rhombohedral Zn7Fe2O10 in R3m, no. 160 by r2SCAN+U -> largest atomic moment 4.05 μB, lead of parallel spins over the best other order -140 meV per magnetic atom
monoclinic Ti3WN6 in P2/m, no. 10 by r2SCAN meta-GGA -> net magnetic moment 0.00 μB per atom
YCoIn2 in C2/m by r2SCAN meta-GGA (remark: the magnetic order is undecided) -> largest atomic moment 1.94 μB, magnetisation 0.23 T, size of the spin polarisation at Fermi level 26 %, lead of parallel spins over the best other order 0.0 meV per magnetic atom
Zr3Co2Pd2In2Sb in I-4m2 by BEEF-vdW -> volume 19.7 Å³ per atom
tetragonal TeO3 in P41212, no. 92 by r2SCAN meta-GGA -> density 4.87 g/cm³, energy above competing phases 359 meV/atom, cohesive energy 3.27 eV/atom [expt.: TeO3 (R-3c): density 5.07 g/cm³]
orthorhombic Zr4TaWTc4C5 in Pmmn, no. 59 by r2SCAN meta-GGA -> volume 13.3 Å³ per atom
rhombohedral LaSn3Si3 in R-3, no. 148 by r2SCAN meta-GGA -> formation energy -0.25 eV per atom
orthorhombic FeF3 in Pmma, no. 51, (001)-oriented surface by r2SCAN meta-GGA -> ionization potential 8.89 eV
orthorhombic NbPd3Te3 in Pmma, no. 51 by r2SCAN+rVV10 -> formation energy -0.33 eV per atom
monoclinic Hf2TiO6 in C2/c, no. 15, spin-unpolarized by r2SCAN meta-GGA -> calculated band gap 3.74 eV
monoclinic BiCu2InTe4 in C2/m, no. 12 by r2SCAN+rVV10 -> volume 29.5 Å³ per atom
tetragonal Mg2Be9Si2 in I4/mcm, no. 140 by r2SCAN meta-GGA -> density 2.23 g/cm³, energy above competing phases 254 meV/atom, cohesive energy 3.40 eV/atom, states at Fermi level 0.19 per eV per atom
cubic Sr21Bi8Br18 in Fm-3m, no. 225 by HSEsol -> volume 39.9 Å³ per atom
fluorite CaF2 by the RPA on two polymorphs -> correction by the RPA to the energy above the start 0.0 meV per atom, energy above the start by the RPA 0.0 meV per atom
Bi3InIr4O14 in R-3m by r2SCAN meta-GGA -> formation energy -1.18 eV per atom
triclinic Cs9In5Si7O26 in P1, no. 1 by r2SCANh -> calculated band gap 1.84 eV
tetragonal La3Ti4N8 in I4/mmm, no. 139 by r2SCAN meta-GGA -> calculated band gap 0.00 eV
monoclinic GeTcO4 in P2/c, no. 13, (120)-oriented surface by r2SCAN meta-GGA -> surface energy 1.70 J/m²
hexagonal Zr2FeN in P63/mmc, no. 194 by DFT (PBEsol) -> largest atomic moment 1.23 μB, magnetisation 0.17 T, size of the spin polarisation at Fermi level 7 %, lead of parallel spins over the best other order 7 meV per magnetic atom
monoclinic Ru3Bi5 in P21/m, no. 11 by r2SCAN+rVV10 -> volume 26.2 Å³ per atom
AgNiPd3Se4 in P21 by r2SCAN meta-GGA -> calculated band gap 0.00 eV
rhombohedral Cd17Br32 in R-3, no. 148 by HSE06 hybrid DFT -> calculated band gap 0.18 eV
tetragonal LiBe4H3(BH4)6 in P42, no. 77 by r2SCAN meta-GGA -> density 0.55 g/cm³, energy above competing phases 34 meV/atom, cohesive energy 3.21 eV/atom
Ag4PtSe3 in P21/c, compare: mixture by DFT (PBEsol) -> volume in PBEsol 19.21 Å³ per atom, formation energy in PBEsol -0.105 eV per atom
tetragonal RuSiO4 in P-421m, no. 113 by r2SCAN meta-GGA -> largest atomic moment 0.96 μB, magnetisation 0.00 T, lead of parallel spins over the best other order -159 meV per magnetic atom
hexagonal TiVSn in P63/mcm, no. 193 by r2SCAN meta-GGA -> volume 17.4 Å³ per atom
FeS2 in I-42d by r2SCAN+rVV10 -> density 3.25 g/cm³, energy above competing phases 401 meV/atom, cohesive energy 3.86 eV/atom, states at Fermi level 0.62 per eV per atom [expt.: FeS2 (pyrite, Pa-3): density 5.0116 g/cm³ (300 K), cohesive energy 3.92 eV per atom]
tetragonal Cu9Co8Se16 in I-42m, no. 121 by DFT (PBEsol) -> density 6.24 g/cm³, energy above competing phases 153 meV/atom, states at Fermi level 0.72 per eV per atom
orthorhombic AlHf2O3 in Pmma, no. 51 by r2SCAN meta-GGA -> volume 14.9 Å³ per atom
rhombohedral Sc2S3 in R-3c, no. 167 by r2SCAN meta-GGA -> volume 21.2 Å³ per atom
monoclinic Zr2CO2 in P21/m, no. 11 by r2SCAN+rVV10 -> energy above competing phases 72 meV/atom, cohesive energy 7.70 eV/atom, states at Fermi level 0.04 per eV per atom
triclinic MoTcBr7 in P-1, no. 2 by r2SCAN+rVV10 -> formation energy -0.65 eV per atom